Simulation summary

r2SCAN meta-GGA run on Ni2Te3 (space group P63/mmc) finished: magnetization M = 0.00 Bohr magnetons per atom
DD-r2SCANH with spin-orbit coupling run on ClLaTe (space group P4/nmm) finished: theoretical E_g = 1.27 eV
HSE06 hybrid DFT run on ClF2K (space group I4/mcm) finished: theoretical direct band gap = 5.07 eV
r2SCAN meta-GGA run on B3CCa (space group P4/mbm) finished: G = 148.1 GPa, Young's modulus E = 351 GPa
r2SCAN meta-GGA run on InN4Sc3 (space group Pm-3m) finished: formation energy per atom = -1.57 eV per atom
r2SCAN meta-GGA run on B4EuW (space group Cmmm) finished: G = 180 GPa, Young's modulus E = 417 GPa
r2SCAN+rVV10 run on PbSe2Sn (space group R3m) finished: formation energy per atom = -0.41 eV per atom
DFT (PBE) run on CoCrLa2O6 (space group P21/c) finished: magnetization M = 0.30 Bohr magnetons per atom
HSE06 hybrid DFT run on Cs2Se4Zn3 (space group Ibam) finished: volume = 29.4 Å³/atom
r2SCAN+rVV10 run on Sn5Sb2Te6Se2 (space group P-3m1), gap: HSE06, wavelength: 589, thickness: 500 finished: theoretical Kane energy parameter of the lowest vertical band-to-band transition = 0.55 eV
G0W0 from r2SCAN run on cubic caesium potassium antimonide, start: r²SCAN finished: lowest direct r2SCAN+G0W0 bandgap = 2.23 eV, energy of the minimum direct gap above E_g in r²SCAN-based G₀W₀ = 0.00 eV; vs experimental value: band gap 1.0 eV
r2SCAN meta-GGA run on Na2Cr2O7 (disodium dichromate) (space group C2/m) finished: G = 16.8 GPa, Young's modulus E = 43 GPa
r2SCAN+U run on PbCoF8 (space group Cmmm) finished: largest site-resolved magnetic moment = 2.30 Bohr magnetons, saturation magnetic polarisation J_s = 0.00 T, E(lowest non-FM order) − E(FM) = -7.1 meV per magnetic atom
r2SCAN meta-GGA run on BaCa2 (space group P6/mmm) finished: ρ_calc = 2.36 g/cm³, cohesive energy = 2.02 eV per atom
DFT (PBE) run on B4S3Ti5 (space group P-6m2) finished: G = 159 GPa, Young's modulus E = 372 GPa
diffusion Monte Carlo on cohesion (with LDA's fixed nodes, against r2SCAN+rVV10) run on CaSiSr (space group Pnma) finished: diffusion Monte Carlo correction to the cohesive energy = -0.38 eV per atom
r2SCAN+rVV10 run on Bi2F7Rb (space group P-3m1) finished: formation energy per atom = -2.70 eV per atom
r2SCAN+U+rVV10 run on BrFeI4In (space group P1) finished: formation energy per atom = -0.53 eV per atom
r2SCAN+rVV10 run on RbCu2TaSe4 (space group Ama2) finished: magnetization M = 0.00 Bohr magnetons per atom
r2SCAN meta-GGA run on Li2Eu2SbAs (space group P21/m) finished: ρ_calc = 5.95 g/cm³, E_hull (compound itself excluded from the hull) = 14 meV atom⁻¹, cohesive energy = 3.30 eV per atom, electronic DOS g(E_F) = 0.12 per eV per atom
r2SCAN meta-GGA run on P2SrZn2 (space group P-3m1) finished: formation energy per atom = -0.84 eV per atom
r2SCAN meta-GGA run on RbSbSe2 (space group R-3m) finished: formation energy per atom = -0.76 eV per atom
r2SCAN meta-GGA run on Ag2GdMg (space group Fm-3m) finished: G = 17 GPa, Young's modulus E = 46 GPa
r2SCANh run on BaBrO2Tl (space group P4mm) finished: formation energy per atom = -1.66 eV per atom
HSE06 hybrid DFT run on K2CN2 (dipotassium cyanamide) (space group I4/mmm) finished: theoretical direct band gap = 4.20 eV
PET-MAD corrected by r2SCAN, by heating in classical dynamics run on O6TaTlW (space group Ima2) finished: T_s (first symmetry-changing transition of the MD-averaged structure, DFT-corrected ML potential) = 788 K
DFT (PBE) run on DyRu3B2 (space group P6/mmm) finished: bulk modulus B_0 = 225 GPa
r2SCAN meta-GGA run on Ni2ScSn2Zr (space group R3m), (10-14) surface plane, non-spin-polarized finished: γ_surf = 1.61 J m⁻²
r2SCAN+U run on Be10Mn3O16 (space group P2/m) finished: ρ_calc = 3.82 g/cm³, E_hull (compound itself excluded from the hull) = 82 meV atom⁻¹
DFT (PBEsol) run on Na2Po (space group Fm-3m) finished: fixed-lattice dE_g/dT near 300 K = -0.455 meV/K, electronic dielectric constant calculated with PBEsol = 5.8, PBEsol static relative permittivity ε_r = 9.1, PBEsol mean polar optical phonon energy = 20 meV
r2SCAN+rVV10 run on NiCN2 (nickel cyanamide) (space group P63/mmc) finished: largest site-resolved magnetic moment = 1.47 Bohr magnetons, saturation magnetic polarisation J_s = 0.00 T, E(lowest non-FM order) − E(FM) = -160 meV per magnetic atom
r2SCAN meta-GGA run on CuLiPt2 (space group Cmmm) finished: volume = 13.3 Å³/atom